Calculated properties

- gas-phase dissociative ionization e⁻ + FeCpCl(CO) → FeCpCl + CO⁺ + 2 e⁻: B2GP-PLYP-D3(BJ)//ωB97X-D3(BJ) (remark: not checked against measurements; a ground state's spin is unsure) thermochemical threshold energy at 0 K 14.34 eV
- AlMe3 adsorbed on bare α-Al2O3(1-102), adsorbed without dissociation, 0.82/nm²: RPBE-D3//r2SCAN+rVV10 (remark: not checked against measurements) adsorption energy (against half a free Al2Me6 molecule) -1.79 eV